{"formula": "reaction Mo((CH3)3CN)2Cl2* → Mo((CH3)3CN)Cl2* + (CH3)3CN* on Mo(110) precovered with 2.3 (CH3)3CN per nm²", "case": "1.75 nm² cell", "xc": "rev-vdW-DF2", "remark": "this method missed its lab check on clean surfaces' barriers; it may split as it lands; the barrier may be too high, as the path starts above the reactants' lowest state", "activation energy from the adsorbed reactant [eV]": 1.53}
{"formula": "reaction Co(tmeda)* → Co(CH3N(CH2)CH2CH2N(CH3)CH3)* + H* on Co/Si-terminated CoSi2(110)", "case": "tmeda: tetramethylethylenediamine", "xc": "optB88-vdW//rev-vdW-DF2", "remark": "the same calculation in rev-vdW-DF2 missed its lab check", "activation energy from the adsorbed reactant [eV]": 1.28}
{"formula": "the reaction RhO(acac)* → Rh(acac)* + O* on Rh(100)", "case": "acac: acetylacetonate", "xc": "rev-vdW-DF2", "remark": "this method missed its lab check", "activation energy from the adsorbed reactant [eV]": 0.56}
{"formula": "dissociation of adsorbed Ir(CH₂CHCH₂)₃ into adsorbed Ir(CH₂CHCH₂)₂(CH₂CCH₂) and H on NH-precovered Ir(111) (3.7 NH per nm²)", "case": "1.61 nm² cell", "xc": "RPBE//rev-vdW-DF2", "remark": "the layer rearranges into a lower form than its reference; counts from the reactant's rearranged layer; the top may be too high, as its layer is in a higher form than the reactant's; the search may have missed a lower arrangement of the layer; the barrier may be too low, as DFT didn't follow the whole path; the reactant is unbound in this method, so this means little", "activation energy from the adsorbed reactant [eV]": 0.77}
{"formula": "the reaction CH2NH* → CH2N* + H* on Al/Cu-terminated θ-CuAl2(101)", "xc": "optB88-vdW//rev-vdW-DF2", "remark": "the same calculation in rev-vdW-DF2 missed its lab check", "activation energy from the adsorbed reactant [eV]": 1.24, "saddle-point energy with respect to the gaseous reactant [eV]": -0.47}
{"formula": "dissociation of adsorbed SiF₂N(CH₃)₂ into adsorbed SiFN(CH₃)₂ and F on Si/Ti-terminated C54 TiSi₂(131) (a < b < c setting)", "xc": "rev-vdW-DF2", "remark": "this method missed its lab check", "activation energy from the adsorbed reactant [eV]": 0.07}
{"formula": "reaction Ru(CH3)Cp(CO)2* → RuCp(CO)2* + CH3* on Ru(0001) precovered with 7.5 CO per nm²", "case": "1.59 nm² cell", "xc": "rev-vdW-DF2", "remark": "this method missed its lab check on clean surfaces' barriers", "activation energy from the adsorbed reactant [eV]": 0.49, "saddle-point energy with respect to the gaseous reactant [eV]": -2.05, "ETS(covered) − ETS(clean), both relative to the gas phase [eV]": 0.34}
{"formula": "reaction Ni(CH2CHCH2)(Cp)* → Ni(Cp)* + CH2CHCH2* on Al/Ni-terminated NiAl(110) precovered with 5.3 CH3 per nm²", "case": "0.94 nm² cell", "xc": "rev-vdW-DF2", "remark": "this method missed its lab check on clean surfaces' barriers; DFT didn't follow the whole path", "activation energy from the adsorbed reactant [eV]": 1.12, "saddle-point energy with respect to the gaseous reactant [eV]": 0.46}
{"formula": "Hf(NH)F₂(ads) → HfNF₂(ads) + H(ads) on HfN(100) with mixed Hf/N termination", "xc": "r2SCAN+rVV10//rev-vdW-DF2", "remark": "the same calculation in rev-vdW-DF2 missed its lab check; the barrier may be too low, as DFT didn't follow the whole path", "activation energy from the adsorbed reactant [eV]": 0.93}
{"formula": "reaction Me-amd* → CH3NC(CH3)NCH2* + H* on Sc/Si-terminated ScSi(010) (axes c < a < b)", "case": "Me-amd: N,N'-dimethylacetamidinate", "xc": "optB88-vdW//rev-vdW-DF2", "remark": "the same calculation in rev-vdW-DF2 missed its lab check", "activation energy from the adsorbed reactant [eV]": 1.45}
{"formula": "splitting of adsorbed C2 into 2 adsorbed carbon atoms on the silicon-terminated (110) face of Mo₅Si₃", "xc": "rev-vdW-DF2", "remark": "this method missed its lab check", "activation energy from the adsorbed reactant [eV]": 1.73}
{"formula": "the reaction RuCp2* → Ru(Cp)* + (Cp)* on Al/Ru-terminated RuAl(110)", "xc": "optB88-vdW//rev-vdW-DF2", "remark": "the same calculation in rev-vdW-DF2 missed its lab check; the path may rise further; only an estimate, as no saddle converged", "activation energy from the adsorbed reactant [eV]": 1.92, "saddle-point energy with respect to the gaseous reactant [eV]": 1.06}
{"formula": "dissociation of adsorbed Si₃H₈ into adsorbed SiH₃SiHSiH₃ and adsorbed H on Ni-terminated δ-Ni₂Si(100), axes ordered b < a < c, at a CH₂CHCH₂ precoverage of 2.9 nm⁻²", "case": "1.05 nm² cell", "xc": "rev-vdW-DF2", "remark": "this method missed its lab check on clean surfaces' barriers; the layer rearranges into a higher form than its reference, and a lower one may exist; an adsorbate has partly split; it may split as it lands", "activation energy from the adsorbed reactant [eV]": 0.23}
{"formula": "elementary step *CoI → *Co + *I on Co(0001)", "xc": "optB88-vdW//rev-vdW-DF2", "remark": "the same calculation in rev-vdW-DF2 missed its lab check", "activation energy from the adsorbed reactant [eV]": 0.07}
{"formula": "WO₂Cl* → WO₂* + Cl* on O-precovered, Si-terminated tetragonal WSi₂(112) (12.9 O/nm²)", "case": "1.24 nm² cell", "xc": "optB88-vdW//rev-vdW-DF2", "remark": "the same calculation in rev-vdW-DF2 missed its lab check on clean surfaces' barriers; the surface itself rearranges; the layer rearranges into a higher form than its reference, and a lower one may exist; the saddle has no imaginary mode on a rigid slab; may include a further rebuilding of the surface", "activation energy from the adsorbed reactant [eV]": 0.30, "reverse activation barrier from the separately adsorbed products [eV]": 0.04}
{"formula": "elementary step SiCl₄* → SiCl₃* + Cl* on NiSi(111) (Ni/Si termination, CO precoverage 6.9 nm⁻²)", "case": "1.16 nm² cell", "xc": "optB88-vdW//rev-vdW-DF2", "remark": "the same calculation in rev-vdW-DF2 missed its lab check on clean surfaces' barriers; the surface itself rearranges", "activation energy from the adsorbed reactant [eV]": 1.73, "saddle-point energy with respect to the gaseous reactant [eV]": 1.04, "ETS(covered) − ETS(clean), both relative to the gas phase [eV]": 1.01}
{"formula": "reaction AlH* → Al* + H* on Al-terminated D023-ZrAl3(110)", "xc": "optB88-vdW//rev-vdW-DF2", "remark": "the same calculation in rev-vdW-DF2 missed its lab check", "activation energy from the adsorbed reactant [eV]": 0.36}
{"formula": "F transfer from adsorbed SiF₂I to the Mo/Si-terminated tetragonal MoSi₂(110) surface to give SiFI* and F*", "xc": "r2SCAN+rVV10//rev-vdW-DF2", "remark": "the same calculation in rev-vdW-DF2 missed its lab check", "activation energy from the adsorbed reactant [eV]": 1.04}
{"formula": "reaction CoCp2* → Co(cyclo[CCHCHCHCH])(Cp)* + H* on Co/Si-terminated CoSi(100) precovered with 5.1 CH3 per nm²", "case": "1.56 nm² cell", "xc": "optB88-vdW//rev-vdW-DF2", "remark": "the same calculation in rev-vdW-DF2 missed its lab check on clean surfaces' barriers", "activation energy from the adsorbed reactant [eV]": 0.15, "ETS(covered) − ETS(clean), both relative to the gas phase [eV]": 0.29}
{"formula": "Al(CH₃CH(CH₂)CH₃)F₂* → Al(CH₃CH(CH₂)CH₃)F* + F* on the Al-terminated Ni₂Al₃(101̄1) surface", "xc": "rev-vdW-DF2", "remark": "this method missed its lab check", "activation energy from the adsorbed reactant [eV]": 0.70, "saddle-point energy with respect to the gaseous reactant [eV]": -1.74}
{"formula": "the reaction AlH3(N(CH3)3)* → AlH2(N(CH3)3)* + H* on Al/Sc-terminated Al3Sc(111) precovered with 2.5 Me-amd per nm²", "case": "2.03 nm² cell, Me-amd: N,N'-dimethylacetamidinate", "xc": "rev-vdW-DF2", "remark": "this method missed its lab check on clean surfaces' barriers; the layer rearranges into a higher form than its reference, and a lower one may exist; it may split as it lands", "activation energy from the adsorbed reactant [eV]": 0.09}
{"formula": "reaction TaHCp2(NH)* → TaCp2(NH)* + H* on N-terminated ε-TaN(10-11)", "xc": "r2SCAN+rVV10//rev-vdW-DF2", "remark": "the same calculation in rev-vdW-DF2 missed its lab check", "activation energy from the adsorbed reactant [eV]": 0.16}